Task: estimate the r²SCAN result for a neutral Si vacancy (site 4 of 8) in Si4C3Ge [Pm] (32-atom cell).
Answer: average nearest-neighbor outward relaxation at the defect site 0.191 Å and maximum host-atom displacement Δr_max 0.404 Å

Q: What does HSE06 give for inverse Heusler CoFe2Si (remark: doubtful: the run may have ended in a false, metastable or unconverged electronic or spin state)?
A: The density of electronic states g(E) within roughly 0.4 eV on either side of the Fermi level is 0.532 states/eV per atom, the spin polarization P close to the Fermi level is -50.50 % and the maximum atom-resolved spin moment is 3.018 Bohr magnetons.

Q: What does LDA give for MgZr2Ti [P4/mmm]?
A: The density of electronic states g(E) within roughly 0.4 eV on either side of the Fermi level is 0.925 states/eV per atom.

Task: estimate the r²SCAN result for a neutral vacancy on the Ti sublattice (VTi) (10-fold site) in NiRhSb2Ti2 [R3m] (24-atom host supercell).
Answer: density of electronic states g(E) within roughly 0.4 eV on either side of the Fermi level 0.085 states/eV per atom

Q: What does HSE06 give for a Ga substitutional on In (GaIn) in AuIn2Ti [P4/mmm] (1 out of 16)?
A: The density of electronic states g(E) within roughly 0.4 eV on either side of the Fermi level is 0.446 states/eV per atom.

Q: What does LDA give for a neutral H vacancy (site 1 of 2) in GeSH2 [Cm] (36-atom cell, from the pure elements) (remark: doubtful: it includes the strain energy of another functional's geometry)?
A: The E_form is 1.1 eV.

Task: estimate the WC result for AuCsTe2Zn [Cmme].
Answer: calculated largest energy gap near the Fermi level 1.511 eV and calculated gap between the highest occupied and lowest unoccupied levels 1.511 eV

Q: What does BEEF-vdW give for LaPd4Sn6 [I-42m] (remark: doubtful: it includes the strain energy of another functional's geometry)?
A: The formation energy from the elements is -0.4 eV per atom.

Task: estimate the WC result for Mg2Se5Zn3 [I-4m2].
Answer: average electron effective mass 0.13 m₀

Q: What does GGA-PBEsol give for the (110) surface of TiNbO4 [I41md] (7.1 Å film)?
A: The density of electronic states g(E) within roughly 0.2 eV on either side of the Fermi level is 0.318 states/eV per atom.

Q: What does rev-vdW-DF2 give for Fe5MnPt4 [P4/m]?
A: The net magnetization is 1.9 μB per atom.

Q: What does SOGGA give for Pd4Sc5Zn [P4/mmm]?
A: The density of electronic states g(E) within roughly 0.4 eV on either side of the Fermi level is 0.756 states/eV per atom.

Task: estimate the HSE06 result for an Al substitutional on Zn (AlZn) in InLaTe3Zn [Cmcm] (1 out of 6).
Answer: calculated largest energy gap near the Fermi level 1.503 eV and calculated gap between the highest occupied and lowest unoccupied levels 0.000 eV

Task: estimate the GGA-PBEsol result for Cs2LiNaTe2 [P-4m2].
Answer: mean atomic volume 37 A^3/atom

Q: What does r²SCAN+rVV10 give for Nb2PdTe6 [C2/m]?
A: The ρ is 7.152 g cm⁻³, the average distance from each atom to its closest neighbor is 2.718 Å, the lattice parameter a is 13.72 Å, the lattice parameter b is 3.577 Å, the c-axis lattice parameter is 11.26 Å and the lattice parameter β (conventional cell) is 117.3 deg.

Q: What does PET-MAD-S 1.6+D3(BJ) (machine-learned potential) give for Ge3SSe5 [P31m]?
A: The bulk modulus B_0 is 46 GPa.

Q: What does r²SCAN give for a Ge substitutional on Al (GeAl) in chalcopyrite AlCuTe2 (1 out of 8)?
A: The calculated largest energy gap near the Fermi level is 0.821 eV and the calculated gap between the highest occupied and lowest unoccupied levels is 0.000 eV.
Measurements on undoped AlCuTe2 (I-42d) find a band gap of 2.06 eV (approximate).

Task: estimate the HSE06+D3 result for a nanosheet of Hf4S10Zr [C2/m] (2L).
Answer: ionization potential (IP) 7.0 eV

Q: What does r²SCAN give for a neutral Ca-on-Mg antisite in CaMgIn [P31m] (27-atom cell)?
A: The density of electronic states g(E) within roughly 0.4 eV on either side of the Fermi level is 0.552 states/eV per atom.

Q: What does GGA-PBEsol give for neutral H at an interstitial site (H_i) in stannite-type Cu2GeHgTe4 (32-atom host supercell)?
A: The maximum host-atom displacement Δr_max is 0.391 Å.

Task: estimate the r²SCAN result for a MoPt4(110) slab [I4/mmm] (slab thickness = 3.9 Å).
Answer: surface energy γ 2.3 J m-2

Task: estimate the r²SCAN result for InAl2NP2 [Imm2].
Answer: formation energy from the elements -0.7 eV per atom

Task: estimate the r²SCAN result for HfZrPd4In2 [P-6m2].
Answer: density of electronic states g(E) within roughly 0.2 eV on either side of the Fermi level 0.560 states/eV per atom

Q: What does HSE06 give for Ba2Bi2SY2 [I4/mmm]?
A: The density of electronic states g(E) within roughly 0.2 eV on either side of the Fermi level is 0.886 states/eV per atom.

Q: What does HSE06 give for AgAlGa5Sr [P4mm]?
A: The formation energy from the elements is -0.2 eV per atom.

Task: estimate the r²SCAN+D3(BJ) result for a neutral Bi antisite on the Sc site (BiSc) in BiIrO8Sc2 [Cmmm] (24-atom supercell, elemental reference states) (remark: not the ground state; doubtful: it includes the strain energy of another functional's geometry).
Answer: E_form 7.2 eV

Q: What does HSE06 give for GeO8TiZr2 [Imm2]?
A: The calculated smallest direct gap is 3.814 eV.

Task: estimate the HSE06 result for Ca2ClCs2F3H2 [Fmmm].
Answer: calculated band gap 5.1 eV

Q: What does MACE-MPA-0 (machine-learned potential) give for a Fe substitutional on Ti (FeTi) (site 2 of 2) in N2Ti4Zr [R-3m] (1 out of 16)?
A: The substitution energy E_sub is 2.1 eV.

Task: estimate the GGA-PBEsol result for the (11-20) surface of ilmenite-type ZnSiO3 [R-3] (7.1 Å film).
Answer: ionization potential (IP) 7.1 eV

Q: What does MS-PBEl give for Re substituting for Pd in L12 Pd3Sn [Pm-3m] (1 in 24) (remark: doubtful: it includes the strain energy of another functional's geometry)?
A: The substitution energy E_sub is 2.7 eV.

Task: estimate the GGA-PBEsol result for the (11-20) surface of CrTiHfN3 [P3m1] (7.7 Å film) (remark: not the ground state).
Answer: net magnetization 0.4 μB per atom